Relaxed structures from a DFT study of these cases:
- C on N's site with added H near the interface of Al2O3 on GaN(0001)
- C on N's site near the interface of Al2O3 on GaN(0001)

They can include metastable forms and reference structures, such as a clean host or a free molecule. Learned potentials proposed many of the starting structures, and made any amorphous part.

A periodic cell (Al52CGa75H5N74O79, charge +4), relaxed in r2SCAN:
286
Lattice="11.4785 0 0 -0.4415 11.47 0 -0.3313 -0.3754 23.6772" pbc="T T T"
N 0.79 10.085 0.044
N 8.729 2.464 0.115
N 2.522 4.001 0.054
N 10.943 4.787 0.102
N 7.857 5.496 0.05
N 6.532 0.174 0.228
N 0.327 1.687 0.18
N 4.748 6.261 0.169
N 1.68 7.062 0.247
N 6.961 8.553 0.157
N 3.901 9.361 0.179
N 10.036 7.837 0.303
N 9.145 10.897 0.284
Ga 5.143 1.481 0.661
Ga 2.148 2.194 0.674
Ga 10.469 3.015 0.747
Ga 7.341 3.744 0.669
Ga 4.292 4.473 0.729
Ga 2.535 10.625 0.727
Ga 8.289 0.738 0.841
Ga 1.214 5.243 0.77
Ga 9.573 6.011 0.79
Ga 6.548 6.756 0.765
Ga 3.474 7.576 0.802
Ga 0.334 8.36 0.826
Ga 5.658 9.831 0.809
Ga 10.959 11.338 0.785
Ga 8.677 9.095 0.879
N 5.182 1.435 2.661
N 2.11 2.192 2.655
N 10.502 2.97 2.709
N 7.396 3.726 2.675
N 4.308 4.48 2.694
N 1.231 5.257 2.726
N 9.616 6.015 2.748
N 6.535 6.784 2.727
N 3.439 7.554 2.749
N 2.537 10.614 2.702
N 10.954 11.371 2.736
N 8.285 0.692 2.773
N 0.355 8.324 2.771
N 8.723 9.091 2.809
N 5.647 9.852 2.752
Ga 3.432 0.923 3.331
Ga 0.355 1.692 3.347
Ga 5.646 3.202 3.325
Ga 2.553 3.957 3.338
Ga 4.774 6.258 3.339
Ga 6.511 0.178 3.363
Ga 8.734 2.479 3.365
Ga 10.946 4.74 3.372
Ga 7.852 5.491 3.355
Ga 1.676 7.032 3.38
Ga 10.06 7.798 3.386
Ga 6.959 8.564 3.397
Ga 3.873 9.351 3.358
Ga 0.796 10.105 3.397
Ga 9.182 10.882 3.392
N 6.519 0.175 5.311
N 3.424 0.921 5.292
N 0.347 1.69 5.306
N 8.744 2.465 5.321
N 5.649 3.213 5.285
N 2.552 3.962 5.295
N 10.944 4.743 5.327
N 7.859 5.509 5.306
N 4.776 6.27 5.29
N 1.671 7.029 5.345
N 10.064 7.806 5.347
N 6.963 8.583 5.338
N 3.867 9.351 5.309
N 9.182 10.88 5.341
N 0.778 10.095 5.351
Ga 5.182 1.441 5.94
Ga 7.407 3.733 5.948
Ga 4.317 4.489 5.915
Ga 1.23 5.232 5.949
Ga 6.54 6.79 5.938
Ga 3.455 7.557 5.907
Ga 11.381 -0.078 5.984
Ga 8.284 0.682 5.959
Ga 2.103 2.187 5.961
Ga 10.508 2.962 5.976
Ga 9.615 6.02 5.963
Ga 0.351 8.306 5.958
Ga 8.735 9.097 5.966
Ga 5.63 9.868 5.953
Ga 2.541 10.62 5.967
N 3.517 7.556 7.845
N -0.104 -0.057 7.942
N 8.289 0.671 7.911
N 5.174 1.442 7.884
N 2.097 2.158 7.923
N 10.516 2.963 7.936
N 7.419 3.733 7.896
N 4.321 4.499 7.863
N 1.238 5.177 7.906
N 9.619 6.022 7.918
N 6.584 6.809 7.884
N 0.188 8.452 7.936
N 8.717 9.116 7.918
N 5.617 9.884 7.899
N 2.524 10.61 7.919
Ga 8.741 2.449 8.544
Ga 5.645 3.218 8.501
Ga 2.598 3.898 8.542
Ga 4.851 6.271 8.482
Ga 6.95 8.624 8.523
Ga 3.863 9.356 8.545
Ga 6.512 0.201 8.552
Ga 3.436 0.91 8.582
Ga 0.337 1.69 8.638
Ga 10.91 4.747 8.594
Ga 7.859 5.508 8.566
Ga 2.028 6.729 8.631
Ga 9.937 7.796 8.606
Ga 0.77 10.193 8.631
Ga 9.18 10.89 8.587
H 0.667 7.965 8.7
N 5.626 3.254 10.421
N 4.792 6.32 10.408
N 6.499 0.262 10.495
N 3.4 0.922 10.53
N 8.737 2.437 10.478
N 2.599 3.964 10.502
N 7.809 5.528 10.524
C 1.734 7.007 10.538
N 6.99 8.669 10.452
N 3.885 9.405 10.472
N 9.232 10.875 10.536
N 0.344 1.625 10.627
N 10.847 4.712 10.556
N 10.068 7.741 10.551
N 0.805 10.006 10.583
Ga 1.173 5.196 11.049
Ga 7.385 3.715 11.06
Ga 4.37 4.557 11.09
Ga 6.52 6.878 11.113
Ga 3.505 7.647 11.136
Ga 8.755 9.126 11.145
Ga 5.645 9.953 11.093
Ga 8.269 0.681 11.193
Ga 5.141 1.526 11.177
Ga 2.116 2.198 11.229
Ga 10.457 2.91 11.181
Ga 2.543 10.616 11.235
Ga 9.526 6.004 11.323
Ga 0.319 8.242 11.332
Ga -0.524 11.285 11.357
H 8.354 0.541 12.724
O 4.771 1.943 12.935
O 7.317 3.339 12.862
O 4.804 4.789 12.905
O 1.084 4.998 12.86
O 6.62 7.401 12.854
O 3.96 7.539 12.897
O 9.093 8.956 12.94
O 5.346 10.038 12.89
O 1.828 2.428 13.041
O 10.387 2.991 13.093
O -0.237 10.707 13.111
O 2.554 10.807 13.089
O 9.057 6.122 13.153
O 0.217 7.835 13.183
Al 8.168 7.666 13.72
Al 5.607 3.3 13.757
Al 0.504 3.572 13.825
Al 5.335 8.429 13.844
Al 8.713 2.91 13.917
Al 4.081 6.086 13.916
Al 0.858 6.364 13.966
Al 4.153 10.934 13.968
Al 10.579 9.195 14.139
Al 1.147 11.113 14.358
Al 2.861 2.376 14.512
O 8.666 1.317 14.734
O 2.474 6.194 14.726
O -0.261 5.222 14.859
O 6.979 8.643 14.869
O 5.558 0.505 15.01
O 4.135 3.582 14.976
Al 9.372 5.732 14.953
O 4.279 9.454 14.986
O 5.104 6.873 15.084
O 9.64 7.635 15.112
O 3.087 0.702 15.18
O 0.446 0.759 15.234
O 6.685 2.986 15.21
O 8.98 4.028 15.197
O 0.7 9.571 15.233
O 9.447 10.266 15.234
O 1.394 3.121 15.348
Al 10.165 0.525 15.399
Al 7.047 1.184 15.603
O 7.557 5.972 15.669
Al 7.964 9.666 15.965
Al 6.514 7.338 16.158
Al 7.455 4.244 16.285
Al 4.527 0.857 16.507
Al 2.491 6.537 16.466
O 7.263 11.12 16.579
Al 0.645 2.032 16.662
Al 4.318 3.97 16.707
Al -0.086 5.166 16.662
Al 4.106 9.2 16.677
O 10.326 1.569 16.815
O 0.769 6.691 16.758
O 2.66 8.235 16.849
Al 0.961 8.944 16.877
O 9.774 5.842 16.978
Al 9.592 7.62 17.057
O 7.958 8.296 17.105
O 6.159 1.476 17.212
O 3.798 2.371 17.256
O 5.898 4.544 17.335
O 3.183 5.212 17.401
O 5.345 8.082 17.37
O 10.735 8.91 17.442
O 0.139 3.668 17.528
O 3.999 10.785 17.481
O 8.486 3.854 17.779
Al 9.486 2.464 18.046
Al 7.122 0.379 18.094
O 1.528 1.43 18.149
O 1.534 9.818 18.456
Al 9.052 5.372 18.715
O 8.474 1.187 18.782
Al 3.251 2.304 18.934
O 9.671 7.207 19.022
Al 5.066 7.686 19.073
Al 10.281 9.352 19.108
Al 1.541 -0.039 19.182
Al 5.872 4.642 19.155
O 5.907 10.801 19.272
O -0.628 11.06 19.285
Al 0.31 3.483 19.383
O 2.148 3.68 19.418
Al 2.905 5.339 19.367
O 4.63 6.014 19.415
O 1.627 6.647 19.423
O 8.693 10.14 19.405
Al 4.098 10.659 19.377
O 10.543 2.228 19.474
O 10.675 4.956 19.519
O 3.742 8.819 19.464
O 3.387 0.598 19.611
O 4.809 3.264 19.647
Al 1.927 8.45 19.648
Al 9.866 0.525 19.691
O 7.503 5.213 19.703
Al -0.227 6.685 19.847
Al 7.114 9.69 19.871
O 6.496 8.095 19.95
O 0.087 8.521 20.095
O 1.573 -0.293 21.136
O 0.514 3.598 21.32
O 3.018 5.17 21.308
O 3.98 10.629 21.343
O 9.328 0.652 21.428
O 6.7 2.057 21.38
Al 5.213 2.941 21.49
O 2.022 8.63 21.479
Al 3.158 0.457 21.648
O 3.414 2.287 21.566
O 8.929 3.858 21.581
O 5.787 4.758 21.553
Al 7.578 5.133 21.614
O 10.784 6.338 21.59
O 8.01 6.913 21.743
O 7.228 9.762 21.65
Al 2.226 3.644 21.803
O 4.829 7.639 21.759
O 10.02 9.271 21.777
Al 0.464 9.585 21.753
Al 8.333 2.137 21.888
Al 10.587 4.525 21.86
Al 6.624 8.07 21.872
Al 4.469 5.897 21.965
Al 3.656 8.998 21.978
Al 9.614 7.537 22.143
Al 8.755 10.487 22.127
H -0.029 1.291 22.834
H 6.228 -0.224 22.881
H 1.344 6.722 22.903
N 3.085 0.507 23.65
N 5.259 2.858 23.661

A periodic cell (Al52CGa75H5N74O79, charge +4), relaxed in r2SCAN:
286
Lattice="11.4785 0 0 -0.4415 11.47 0 -0.3313 -0.3754 23.6772" pbc="T T T"
N 2.52 3.999 0.046
N 7.855 5.493 0.044
N 0.789 10.088 0.04
N 8.727 2.463 0.113
N 10.939 4.785 0.089
N 6.531 0.171 0.231
N 0.326 1.687 0.172
N 4.746 6.261 0.165
N 1.682 7.061 0.24
N 6.959 8.553 0.156
N 3.901 9.363 0.182
N 10.034 7.834 0.294
N 9.145 10.895 0.278
Ga 5.144 1.481 0.655
Ga 2.145 2.196 0.67
Ga 10.468 3.015 0.742
Ga 7.341 3.743 0.667
Ga 4.287 4.472 0.72
Ga 2.535 10.626 0.727
Ga 8.292 0.737 0.836
Ga 1.208 5.24 0.756
Ga 9.571 6.007 0.782
Ga 6.548 6.753 0.755
Ga 3.475 7.577 0.8
Ga 0.332 8.358 0.809
Ga 5.658 9.828 0.813
Ga 10.956 11.341 0.777
Ga 8.679 9.094 0.87
N 5.185 1.434 2.653
N 2.109 2.192 2.651
N 10.506 2.963 2.704
N 7.398 3.719 2.672
N 4.307 4.472 2.685
N 1.228 5.248 2.708
N 9.619 6.006 2.739
N 6.542 6.773 2.715
N 0.356 8.321 2.749
N 2.545 10.611 2.708
N 10.956 11.369 2.727
N 8.295 0.686 2.767
N 3.444 7.553 2.75
N 8.735 9.086 2.797
N 5.654 9.845 2.764
Ga 6.518 0.186 3.343
Ga 3.433 0.931 3.319
Ga 0.357 1.686 3.348
Ga 5.646 3.2 3.321
Ga 2.549 3.957 3.336
Ga 4.781 6.246 3.319
Ga 8.738 2.475 3.362
Ga 10.948 4.732 3.368
Ga 7.856 5.482 3.351
Ga 1.668 7.023 3.353
Ga 10.067 7.789 3.373
Ga 6.978 8.547 3.377
Ga 3.877 9.346 3.361
Ga 0.793 10.099 3.376
Ga 9.189 10.876 3.39
N 6.539 0.191 5.291
N 3.43 0.938 5.282
N 0.356 1.676 5.311
N 8.752 2.457 5.317
N 5.653 3.206 5.282
N 2.548 3.966 5.294
N 10.944 4.727 5.319
N 7.863 5.498 5.302
N 4.789 6.25 5.268
N 1.656 7.015 5.298
N 10.076 7.787 5.325
N 7.003 8.556 5.319
N 0.779 10.09 5.323
N 9.196 10.865 5.341
N 3.886 9.344 5.356
Ga 3.432 7.487 5.843
Ga 5.19 1.438 5.939
Ga 7.414 3.724 5.946
Ga 4.319 4.477 5.914
Ga 6.543 6.774 5.937
Ga 5.718 9.875 5.868
Ga 2.514 10.653 5.911
Ga -0.084 -0.094 5.994
Ga 8.308 0.677 5.957
Ga 2.104 2.198 5.973
Ga 10.515 2.949 5.976
Ga 1.22 5.235 5.961
Ga 9.62 6.008 5.961
Ga 0.352 8.304 5.965
Ga 8.772 9.074 5.97
N 3.448 7.51 7.801
N 5.711 9.877 7.845
N 8.313 0.648 7.908
N 5.179 1.429 7.885
N 2.108 2.179 7.936
N 10.528 2.926 7.935
N 7.423 3.721 7.893
N 4.316 4.497 7.858
N 1.217 5.23 7.913
N 9.618 6.004 7.913
N 6.553 6.797 7.883
N 0.363 8.297 7.915
N 8.794 9.068 7.924
N 2.55 10.605 7.906
N -0.046 -0.122 7.955
Ga 3.935 9.31 7.955
Ga 6.531 0.204 8.545
Ga 8.747 2.435 8.542
Ga 5.64 3.22 8.494
Ga 2.569 3.971 8.537
Ga 4.786 6.276 8.482
Ga 7.014 8.585 8.515
Ga 3.435 0.918 8.598
Ga 0.359 1.651 8.641
Ga 10.913 4.723 8.575
Ga 7.855 5.507 8.559
Ga 1.694 7.023 8.55
Ga 10.092 7.762 8.594
Ga 0.804 10.047 8.629
Ga 9.214 10.861 8.583
H 3.443 9.586 9.774
N 5.618 3.258 10.413
N 4.778 6.336 10.405
N 6.994 8.667 10.441
N 6.495 0.259 10.482
N 8.729 2.432 10.475
N 2.586 3.999 10.501
N 10.835 4.703 10.544
N 7.801 5.527 10.517
C 1.738 7.016 10.517
N 9.232 10.869 10.53
N 3.383 0.935 10.553
N 0.345 1.62 10.635
N 10.09 7.728 10.555
N 0.819 9.989 10.606
N 3.835 9.444 10.699
Ga 1.144 5.217 11.035
Ga 7.381 3.712 11.057
Ga 4.368 4.565 11.08
Ga 6.517 6.874 11.103
Ga 8.771 9.111 11.13
Ga 5.684 9.958 11.091
Ga 8.276 0.672 11.189
Ga 5.145 1.53 11.173
Ga 2.104 2.235 11.241
Ga 10.45 2.904 11.173
Ga 3.479 7.604 11.168
Ga 9.52 5.995 11.314
Ga 0.302 8.245 11.37
Ga 2.467 10.697 11.368
Ga -0.534 11.28 11.358
H 8.322 0.548 12.718
O 6.632 7.395 12.845
O 4.8 1.938 12.927
O 7.311 3.357 12.864
O 4.796 4.785 12.896
O 1.056 5.022 12.852
O 3.96 7.511 12.918
O 9.104 8.966 12.934
O 5.378 10.003 12.89
O 1.821 2.461 13.061
O 10.37 2.995 13.087
O 9.059 6.126 13.15
O -0.219 10.722 13.118
O 0.225 7.858 13.218
O 2.564 10.857 13.193
Al 5.597 3.307 13.749
Al 8.18 7.675 13.713
Al 0.471 3.597 13.823
Al 5.349 8.382 13.847
Al 8.701 2.911 13.912
Al 4.068 6.054 13.939
Al 0.844 6.371 13.982
Al 4.211 10.881 13.964
Al 10.579 9.225 14.147
Al 1.133 11.168 14.414
Al 2.808 2.426 14.567
O 8.628 1.326 14.744
O 2.459 6.19 14.742
O -0.287 5.226 14.854
O 6.982 8.627 14.869
O 5.506 0.509 15.019
O 4.106 3.624 14.98
Al 9.354 5.731 14.953
O 4.303 9.424 14.99
O 5.112 6.846 15.087
O 9.634 7.638 15.116
O 0.393 0.801 15.231
O 6.648 2.994 15.217
O 8.966 4.021 15.2
O 9.43 10.275 15.24
O 3.001 0.783 15.278
O 0.689 9.618 15.262
Al 10.12 0.538 15.413
O 1.339 3.166 15.368
Al 7.006 1.191 15.604
O 7.555 5.966 15.674
Al 7.951 9.662 15.969
Al 6.513 7.328 16.165
Al 7.443 4.243 16.29
Al 4.474 0.871 16.516
Al 2.465 6.54 16.481
O 7.231 11.115 16.572
Al 0.608 2.038 16.674
Al 4.314 3.993 16.718
Al -0.105 5.148 16.658
Al 4.097 9.194 16.683
O 10.292 1.558 16.842
O 0.75 6.665 16.77
O 2.636 8.243 16.848
Al 0.957 8.991 16.896
O 9.762 5.839 16.988
Al 9.593 7.62 17.053
O 7.954 8.294 17.111
O 6.128 1.474 17.213
O 3.787 2.403 17.276
O 5.893 4.559 17.346
O 3.179 5.229 17.417
O 5.335 8.073 17.371
O 0.1 3.66 17.545
O 10.732 8.912 17.45
O 3.976 10.783 17.477
O 8.467 3.856 17.787
Al 7.097 0.378 18.09
Al 9.458 2.465 18.065
O 1.5 1.443 18.162
O 1.53 9.836 18.47
Al 9.043 5.376 18.72
O 8.444 1.184 18.792
Al 3.251 2.32 18.953
O 9.67 7.213 19.029
Al 5.058 7.687 19.076
Al 10.265 9.344 19.118
Al 1.523 -0.025 19.194
Al 5.867 4.649 19.166
O 5.887 10.797 19.267
O -0.643 11.056 19.295
Al 0.295 3.471 19.39
O 2.136 3.688 19.427
Al 2.895 5.346 19.371
O 4.622 6.018 19.432
O 1.62 6.653 19.427
O 8.677 10.14 19.402
Al 4.078 10.66 19.371
O 10.516 2.225 19.49
O 10.661 4.952 19.54
O 3.732 8.819 19.459
O 3.377 0.607 19.609
Al 9.846 0.518 19.689
O 4.806 3.27 19.658
O 7.497 5.221 19.71
Al 1.92 8.454 19.654
Al -0.229 6.685 19.848
Al 7.098 9.694 19.871
O 6.489 8.097 19.95
O 0.084 8.525 20.098
O 1.564 -0.284 21.139
O 0.504 3.586 21.322
O 3.007 5.176 21.312
O 3.969 10.632 21.339
O 9.315 0.65 21.428
O 6.69 2.054 21.386
Al 5.208 2.944 21.496
O 2.019 8.637 21.482
Al 3.152 0.461 21.649
O 3.408 2.29 21.564
O 8.918 3.858 21.579
O 5.781 4.761 21.555
Al 7.572 5.136 21.619
O 10.785 6.342 21.591
O 7.216 9.767 21.65
O 8.004 6.917 21.742
Al 2.218 3.646 21.797
Al 10.578 4.526 21.843
O 4.823 7.645 21.76
O 10.012 9.273 21.77
Al 0.458 9.59 21.751
Al 8.327 2.138 21.886
Al 6.618 8.073 21.872
Al 4.462 5.902 21.959
Al 3.652 9.004 21.982
Al 9.609 7.538 22.136
Al 8.745 10.486 22.123
H -0.03 1.295 22.827
H 6.228 -0.232 22.884
H 1.352 6.721 22.895
N 3.083 0.507 23.65
N 5.258 2.857 23.657

A periodic cell (Al52CGa75H5N74O79), relaxed in r2SCAN:
286
Lattice="11.4785 0 0 -0.4415 11.47 0 -0.3313 -0.3754 23.6772" pbc="T T T"
N 7.861 5.498 0.034
N 0.795 10.089 0.036
N 8.74 2.46 0.101
N 2.528 4.008 0.068
N 10.953 4.787 0.107
N 6.964 8.553 0.144
N 6.541 0.174 0.218
N 0.336 1.688 0.182
N 4.752 6.264 0.161
N 1.685 7.064 0.245
N 3.908 9.367 0.187
N 10.047 7.834 0.291
N 9.155 10.891 0.283
Ga 5.163 1.486 0.661
Ga 2.16 2.199 0.683
Ga 7.355 3.74 0.667
Ga 4.313 4.469 0.742
Ga 2.546 10.628 0.736
Ga 8.298 0.737 0.838
Ga 10.474 3.014 0.753
Ga 1.223 5.242 0.784
Ga 9.577 6.001 0.79
Ga 6.557 6.75 0.766
Ga 3.485 7.571 0.803
Ga 0.344 8.359 0.828
Ga 5.675 9.831 0.814
Ga 10.967 11.339 0.791
Ga 8.683 9.083 0.874
N 5.192 1.448 2.65
N 2.115 2.209 2.652
N 10.5 2.98 2.704
N 7.398 3.733 2.667
N 4.311 4.491 2.703
N 1.228 5.262 2.726
N 9.613 6.014 2.738
N 6.535 6.789 2.725
N 3.444 7.561 2.738
N 5.658 9.86 2.749
N 2.543 10.626 2.708
N 10.955 11.379 2.74
N 8.285 0.7 2.765
N 0.357 8.335 2.769
N 8.721 9.092 2.794
Ga 3.438 0.951 3.317
Ga 0.357 1.716 3.33
Ga 5.644 3.22 3.327
Ga 2.553 3.981 3.348
Ga 4.769 6.272 3.35
Ga 3.882 9.352 3.344
Ga 6.508 0.19 3.359
Ga 8.729 2.49 3.362
Ga 10.943 4.754 3.376
Ga 7.843 5.5 3.356
Ga 1.683 7.037 3.369
Ga 10.051 7.8 3.366
Ga 6.958 8.568 3.398
Ga 0.799 10.117 3.394
Ga 9.167 10.886 3.37
N 6.515 0.184 5.309
N 3.435 0.959 5.275
N 0.352 1.724 5.286
N 8.744 2.473 5.319
N 5.649 3.23 5.288
N 2.548 3.982 5.304
N 10.944 4.757 5.327
N 7.853 5.517 5.307
N 4.766 6.289 5.3
N 1.679 7.029 5.311
N 10.048 7.801 5.313
N 6.972 8.586 5.34
N 3.888 9.348 5.291
N 9.163 10.88 5.317
N 0.787 10.115 5.375
Ga 11.344 -0.03 5.9
Ga 5.195 1.459 5.947
Ga 4.318 4.504 5.928
Ga 3.441 7.563 5.945
Ga 0.335 8.264 5.912
Ga 2.611 10.648 5.893
Ga 8.28 0.689 5.957
Ga 2.11 2.21 5.968
Ga 10.507 2.98 5.977
Ga 7.41 3.741 5.951
Ga 1.231 5.252 5.984
Ga 9.611 6.02 5.97
Ga 6.533 6.793 5.951
Ga 8.747 9.089 5.97
Ga 5.647 9.868 5.957
N 11.364 -0.044 7.88
N 8.295 0.67 7.907
N 5.176 1.453 7.893
N 2.1 2.194 7.929
N 10.521 2.956 7.935
N 7.42 3.741 7.898
N 4.314 4.514 7.869
N 1.221 5.255 7.93
N 9.62 6.028 7.919
N 6.551 6.814 7.89
N 3.436 7.578 7.875
N 0.341 8.304 7.879
N 8.776 9.092 7.918
N 5.637 9.882 7.9
N 2.578 10.643 7.868
Ga 0.779 10.126 8.019
Ga 8.741 2.455 8.542
Ga 5.637 3.242 8.507
Ga 4.772 6.307 8.5
Ga 6.985 8.613 8.518
Ga 6.514 0.203 8.555
Ga 3.429 0.942 8.596
Ga 0.355 1.691 8.635
Ga 2.569 3.986 8.555
Ga 10.923 4.755 8.592
Ga 7.852 5.53 8.563
Ga 1.691 7.052 8.631
Ga 10.074 7.792 8.61
Ga 3.876 9.344 8.551
Ga 9.183 10.876 8.579
H 0.946 9.659 9.908
N 5.637 3.253 10.428
N 4.819 6.32 10.416
N 7.004 8.667 10.447
N 6.501 0.252 10.497
N 3.406 0.901 10.547
N 8.74 2.443 10.476
N 2.611 3.928 10.512
N 7.828 5.524 10.521
N 3.885 9.387 10.484
N 9.231 10.882 10.521
N 0.349 1.622 10.627
N 10.876 4.713 10.56
C 1.704 7.023 10.591
N 10.057 7.755 10.561
N 0.821 9.982 10.865
Ga 1.246 5.21 11.028
Ga 10.472 2.921 11.146
Ga 7.395 3.716 11.052
Ga 4.376 4.563 11.066
Ga 6.532 6.866 11.08
Ga 3.482 7.574 11.106
Ga 8.781 9.106 11.11
Ga 5.655 9.923 11.058
Ga 8.284 0.669 11.176
Ga 5.159 1.523 11.165
Ga 2.132 2.193 11.222
Ga -0.093 -0.177 11.345
Ga 9.547 5.999 11.275
Ga 2.614 10.605 11.285
Ga 0.334 8.112 11.387
H 8.337 0.603 12.709
O 6.641 7.388 12.843
O 4.815 1.925 12.938
O 7.318 3.367 12.877
O 4.771 4.774 12.918
O 1.074 4.969 12.868
O 3.964 7.532 12.901
O 9.104 8.986 12.942
O 5.388 10.004 12.881
O 1.827 2.399 13.068
O 10.381 2.967 13.09
O 9.062 6.126 13.143
O -0.248 10.755 13.142
O 2.6 10.852 13.15
O 0.192 7.837 13.286
Al 5.601 3.306 13.743
Al 8.19 7.678 13.682
Al 0.491 3.545 13.803
Al 5.351 8.379 13.81
Al 8.716 2.892 13.896
Al 4.052 6.084 13.911
Al 4.223 10.875 13.945
Al 0.836 6.331 13.962
Al 10.588 9.228 14.109
Al 1.147 11.18 14.349
Al 2.827 2.411 14.558
O 2.448 6.194 14.748
O 8.639 1.32 14.764
O -0.305 5.219 14.857
Al 9.341 5.722 14.925
O 6.984 8.616 14.87
O 5.514 0.485 15.03
O 4.12 3.584 15.004
O 4.304 9.415 14.983
O 5.105 6.838 15.081
O 9.616 7.617 15.128
O 0.404 0.809 15.205
O 6.646 2.977 15.231
O 8.97 4.004 15.197
O 3.008 0.774 15.279
O 0.719 9.664 15.263
O 9.447 10.249 15.256
Al 10.136 0.51 15.39
O 1.349 3.159 15.378
Al 7.011 1.178 15.605
O 7.541 5.934 15.686
Al 7.958 9.641 15.967
Al 6.51 7.312 16.141
Al 7.457 4.216 16.301
Al 4.478 0.851 16.515
Al 2.44 6.5 16.494
Al -0.146 5.072 16.648
O 7.236 11.092 16.572
Al 0.616 1.986 16.658
Al 4.341 3.967 16.73
Al 4.086 9.162 16.666
O 2.601 8.224 16.842
O 10.309 1.457 16.862
O 0.763 6.51 16.885
Al 0.984 9.095 16.901
O 9.743 5.824 16.996
Al 9.612 7.607 17.03
O 7.966 8.278 17.115
O 6.136 1.449 17.222
O 3.806 2.381 17.303
O 5.917 4.522 17.378
O 3.228 5.221 17.418
O 5.333 8.055 17.362
O 10.774 8.887 17.447
O 0.002 3.568 17.532
O 3.975 10.756 17.468
O 8.493 3.822 17.79
Al 7.129 0.37 18.09
O 1.494 1.405 18.146
Al 9.534 2.457 18.051
O 1.559 9.855 18.485
Al 9.059 5.362 18.711
O 8.476 1.183 18.779
Al 3.3 2.327 18.991
O 9.695 7.229 19.031
Al 5.07 7.676 19.071
Al 10.265 9.295 19.124
Al 1.526 -0.021 19.214
Al 5.89 4.638 19.202
O 5.898 10.79 19.261
O -0.635 11.015 19.312
Al 0.307 3.461 19.393
O 2.135 3.684 19.367
Al 2.921 5.328 19.371
O 4.644 6.011 19.43
O 3.744 8.81 19.436
O 8.678 10.122 19.361
Al 4.085 10.651 19.363
O 10.548 2.197 19.516
O 10.698 4.956 19.485
O 1.666 6.646 19.461
O 3.392 0.603 19.607
Al 9.856 0.494 19.683
O 4.811 3.271 19.681
O 7.529 5.215 19.712
Al 1.941 8.448 19.659
Al -0.197 6.67 19.831
O 6.499 8.089 19.943
Al 7.109 9.684 19.865
O 0.115 8.509 20.092
O 1.576 -0.28 21.142
O 6.728 2.077 21.343
O 0.533 3.609 21.316
O 3.037 5.145 21.304
O 3.977 10.623 21.329
O 9.322 0.627 21.417
O 3.401 2.286 21.547
O 5.804 4.771 21.534
O 2.039 8.649 21.479
Al 5.24 2.939 21.554
O 8.955 3.857 21.576
Al 7.599 5.132 21.65
O 10.794 6.325 21.572
O 7.237 9.758 21.637
Al 3.164 0.457 21.672
O 8.024 6.92 21.729
O 4.829 7.643 21.745
O 10.022 9.264 21.744
Al 0.472 9.59 21.763
Al 8.345 2.132 21.89
Al 2.233 3.645 21.855
Al 10.604 4.52 21.897
Al 6.631 8.067 21.885
Al 4.476 5.896 21.975
Al 3.665 9.004 22.009
Al 9.63 7.527 22.142
Al 8.76 10.477 22.141
H -0.019 1.288 22.838
H 6.245 -0.229 22.874
H 1.345 6.719 22.902
N 3.094 0.512 23.647
N 5.261 2.866 23.642
